Calculated properties

With rev-vdW-DF2, we obtain for the surface reaction of acac ligands with adsorbed N₂H₄ to adsorbed Hacac and NH₂NH on Cu(111) (Hacac: acetylacetone (enol), acac: acetylacetonate) a N-H distance in the transition state (breaking bond) of 1.96 Å, a O-H distance in the transition state (forming bond) of 1.01 Å, a magnitude of the transition state's imaginary frequency (rigid slab) of 102 cm-1, a net Bader charge on the adsorbate in the transition state of -0.41 e and a zero-point correction to the forward barrier of -0.04 eV. With rev-vdW-DF2, we obtain for the band of the symmetric C-H stretch of CH2 bonded to C and Si (one mode per cell) at the reacting site after the step O-H* + Si(nPr)Cl3 → O-Si(nPr)Cl2* + HCl on hydroxylated α-cristobalite SiO₂(101) (single silanols, 4.9 OH/nm²) (cell area 1.6 nm²) (remark: the product may have lower forms) a mean length of the stretching bonds of 1.107 Å. Calculations on HCHO* → CH₂* + O* on the Mo/Si-terminated (110) surface of tetragonal MoSi₂ with optB88-vdW//rev-vdW-DF2 (remark: the same calculation in rev-vdW-DF2 missed its lab check) yield an activation barrier from the adsorbed reactant of 0.75 eV and an energy of the transition state relative to the gas-phase reactant of -1.15 eV. Calculations on the point defect Cᵢ in rhodium silicide RhSi (Pnma) with RPBE + defect scattering theory (remark: not checked against measurements; only the initial slope, as a whole at.% may add far less; another form has nearly the same energy) yield a residual resistivity in the dilute limit (averaged over directions) of 242 μΩ cm per at.%. Calculations on dissociative electron attachment to gas-phase SiClBr₂ yielding SiBr₂⁻ + Cl with r2SCAN-D4//ωB97X-D3(BJ) (remark: not checked against measurements) yield a thermochemical threshold energy at 0 K of 1.55 eV. With PBEsol on r2SCAN+rVV10 geometries, we obtain for a substrate-free ZrO₂ film with a thickness of 12 cation layers, cut parallel to the (101) plane of the polar Pca21 crystal (polar axis along c, 3 H₂O adsorbed on each surface and 1 H⁺ transferred from the positive to the negative surface per 37 Å² cell) (remark: not checked against measurements; sensitive to the arrangement of H) a vacuum level at the polarization's positive face minus that at its negative face of 0.10 eV. With DFT-r2SCAN, we obtain for vacancy-assisted diffusion of substitutional Bi on Si sites in 4H-SiC (path: the lowest for long-range travel within one plane, charge +1) (remark: a rival form or path lies close; the supercell may bias an open shell's anisotropy; not checked against measurements) a migration barrier at a hydrostatic volume change of -1.5% of 6.732 eV, a migration barrier at a hydrostatic volume change of +1.5% of 6.240 eV, a migration barrier at -2% biaxial strain in the (001) plane of 7.195 eV, a migration barrier at +2% biaxial strain in the (001) plane of 5.910 eV, a migration barrier at -1% strain under uniaxial stress along [100] in the most favourable orientation of 6.630 eV and a migration barrier at +1% strain under uniaxial stress along [100] in the most favourable orientation of 6.388 eV. With PBE0-D3(BJ)/SMD//B3LYP-D4, we obtain for hydrolytic cleavage of the gallium–antimony bond of the GaSb model compound Ga(OH)₂(H₂O)-SbH₂ by H2O in an aqueous medium (pure-water hydrolysis, 3 explicit water molecules added) (remark: this method missed its lab check; includes the metal's uptake of water; the metal may hold too few waters) a Gibbs energy of the reactant complex relative to the separated reactants (25 °C) of -10.9 kJ/mol, a Gibbs energy of the first transition state relative to the separated reactants (H transfer, 25 °C) of 84.1 kJ/mol, a Gibbs energy of the intermediate relative to the separated reactants (with the bond whole and no new group other than water on the metal, 25 °C) of 50.5 kJ/mol, a Gibbs energy of the second transition state relative to the separated reactants (Ga-O forms and Ga-Sb breaks, 25 °C) of 65.0 kJ/mol and a Gibbs energy of the product complex relative to the separated reactants (25 °C) of 11.3 kJ/mol. With DFT-r2SCAN, we obtain for an In atom (with a share of the trapped electrons; neighbours O at 2.17, 2.20, 2.21, 2.21 and 2.37 Å; nearest metal In at 2.87 Å; 4.89 Å from the defect) at interstitial H (charge -1; as a hydroxyl; nearest metals Zn at 2.5 Å, Zn at 2.6 Å, Zn at 2.7 Å, In at 2.8 Å and Zn at 3.0 Å) in a-In-Zn-O (cation ratio In:Zn = 1:1) (remark: not checked against measurements; a learned potential made the glass; it may ionize in a larger cell; metals trap two of the electrons, and in HSE06 such forms are almost never as stable as charge +1; includes a lasting rearrangement of the glass; without the cell's charged background, about 0.2 eV higher per unit of positive charge; with the core hole its sign may differ) an initial-state In 1s binding-energy shift (relative to its element's mean in the defect-free film) of 0.05 eV and an initial-state In 1s binding-energy shift (relative to the same atom without the defect) of 0.31 eV. Calculations on an N atom (bonded to H and 2 Si) of gaseous hexamethyldisilazane (SiMe3(NHSiMe3)) (isolated molecular species) with r2SCAN on r2SCAN+rVV10 geometries yield a Bader charge of N (ground state) of -1.98 e and a Bader charge of N (with the core hole, counting its charge) of -1.55 e. With DFT-r2SCAN, we obtain for an O atom (bonded to 2 Ga and 1 Zn; 3.90 Å from the defect) at interstitial H (charge -1; as H on metal; nearest metals Zn at 1.6 Å, In at 2.1 Å, Zn at 2.1 Å, Ga at 3.0 Å and In at 3.2 Å) in low-density amorphous InGaZnO₄ (4.75 g/cm³) (remark: not checked against measurements; a learned potential made the glass; usually not the lowest form at this charge; without the cell's charged background, about 0.2 eV higher per unit of positive charge; with the core hole its sign may differ) an initial-state O 1s binding-energy shift (relative to its element's mean in the defect-free film) of 0.30 eV and an initial-state O 1s binding-energy shift (relative to the same atom without the defect) of 0.00 eV. With transition-state theory on r2SCAN-D4//PBE0-D3(BJ), we obtain for the gas-phase reaction GaMe2(OiPr) → GaHMe2 + Me2CO (remark: not checked against measurements; the saddle lies below the separated products) a log10 of the high-pressure rate constant in s⁻¹ (200 °C) of 1.2, a log10 of the high-pressure rate constant in s⁻¹ (300 °C) of 3.2 and a log10 of the high-pressure rate constant in s⁻¹ (400 °C) of 4.7. With RPBE//rev-vdW-DF2, we obtain for cleavage of hydrogen from surface-bound CH₃CH(CH₃)NCHCH, with CH₃C(CH₃)NCHCH and H both staying adsorbed, on NiSi₂(111) terminated by silicon (remark: not checked against measurements) a reaction energy (each species adsorbed separately) of 1.24 eV. With ωB97M-V/SMD//B3LYP-D4, we obtain for the reaction of CH₃C(O)OOH with Si(OH)(GeH₃)₃ in water to give CH₃COOH and Si(OH)(GeH₃)₂(OGeH₃) (pure water as a continuum only, non-dissociated solutes at 1 mol/L) (remark: checked against only a few measurements) a Gibbs energy of reaction at 25 °C of -449.5 kJ/mol and an electronic energy of reaction of -455.2 kJ/mol. Calculations on an isolated pair of neutral Cd and Cs atoms (lowest electronic state found, relative to the separate atoms) with scalar-relativistic PBE0 (remark: not checked against measurements) yield an interaction energy (1.4 Å apart) of 58.80 eV, an interaction energy (1.5 Å apart) of 41.12 eV, an interaction energy (1.6 Å apart) of 29.16 eV, an interaction energy (1.8 Å apart) of 15.22 eV, an interaction energy (2 Å apart) of 8.351 eV and an interaction energy (2.2 Å apart) of 4.792 eV. Calculations on an O atom (bonded to 3 In and 1 Ga; 3.80 Å from the defect) at an O vacancy (charge 0; the missing O was bonded to 3 In; nearest metals In at 1.7 Å, In at 2.0 Å, In at 2.1 Å, In at 3.7 Å and In at 3.7 Å) in amorphous In-Ga oxide (In:Ga = 3:1) with DFT-r2SCAN (remark: not checked against measurements; a learned potential made the glass; the structure isn't a minimum in HSE06; it may ionize in a larger cell; with the core hole its sign may differ) yield an initial-state O 1s binding-energy shift (relative to its element's mean in the defect-free film) of 0.16 eV and an initial-state O 1s binding-energy shift (relative to the same atom without the defect) of 0.01 eV. Calculations on the N_O defect in a-Ga-Zn-O (Ga/Zn = 1/5) (at an O site with original bond lengths of 1.80 and 1.82 Å (Ga–O) and 1.96 Å (Zn–O), E_F at the CBM, relative to ½N₂ and ½O₂) with DFT-HSE06 (remark: a learned potential made the glass; not checked against measurements, and a related check on crystals missed; a single hole may be bound too weakly; one site in one model) yield a formation energy (charge 0) of 4.61 eV. With DFT-r2SCAN, we obtain for a Ga atom (bonded to 4 O at 1.78 to 1.87 Å) in amorphous InGaZnO_x (In/Ga/Zn molar ratio 2/3/1) (quenched sample no. 1, free of defects) (remark: such values missed their lab check; a learned potential made the glass) a quadrupole coupling C_Q of ⁷¹Ga of -18.6 MHz and a field-gradient asymmetry η of 0.17. With ωB97M(2)//PBE0-D3(BJ), we obtain for the gas-phase reaction TiI4 → TiI3 + I a bond dissociation enthalpy at 298 K of 263.1 kJ/mol. Calculations on an O atom (bonded to 1 C at 1.39 Å, 1 Al at 1.99 Å and 1 Ga at 2.18 Å; bonded to the added C; 0.2 Å into the amorphous InGaZnO4 from the interface) at C on O's site with added H (charge +3; 0.3 Å into the amorphous InGaZnO4 from the interface) in a stack of a-Al₂O₃/a-InGaZnO₄ stack with r2SCAN ΔSCF on HSE06 geometries (remark: atoms' shifts narrowly missed their lab check; one small model of the interface; includes a wider rearrangement of the stack; atoms move off their sites; a lower structure may be missing) yield a core-level O 1s binding-energy shift (relative to the same atom without the defect) of 1.37 eV. Calculations on interstitial H near the interface of amorphous Al2O3 on amorphous In3GaZn2O8 (3.2 Å into the amorphous Al2O3 from interface 1, bonded to 1 O at charge +1, bonded to 3 Al at charge -1) with TASK (remark: one site in one model; shallow levels aren't counted) yield a stable charge across the gap of amorphous In3GaZn2O8 of 1 e. With DFT-r2SCAN, we obtain for the C_Si–Hᵢ pair in Si-I (charge +1, C3v symmetry, atom: the defect's H, with 1 C as neighbours) an on-site force constant (stiffest axis, with all other atoms held) of 24.2 eV/Å², an on-site force constant (middle axis, with all other atoms held) of 2.57 eV/Å², an on-site force constant (softest axis, with all other atoms held) of 2.56 eV/Å² and a harmonic zero-point energy with H less that with D of 74 meV. With scalar-relativistic r2SCAN, we obtain for a pair of neutral Br and Pd atoms in vacuum (lowest of the calculated electronic states) a highest occupied orbital energy (0.7 Å apart) of -2.88 eV, a highest occupied orbital energy (0.8 Å apart) of -3.92 eV, a highest occupied orbital energy (0.9 Å apart) of -5.56 eV, a highest occupied orbital energy (1 Å apart) of -5.97 eV, a highest occupied orbital energy (1.1 Å apart) of -5.80 eV and a highest occupied orbital energy (1.2 Å apart) of -5.69 eV. With DFT-HSE06, we obtain for missing O atom with 2 H atoms added, near the boundary of amorphous HfO₂ on amorphous InGa₃Zn₂O₈ (0.1 Å into the a-HfO₂ from interface 2) (remark: one site in one model; the passivant doesn't stay bonded at the defect) a net spin moment (charge state +3) of 1 μB and a largest Hirshfeld spin of one atom, on Zn (charge state +3) of 0.34 μB.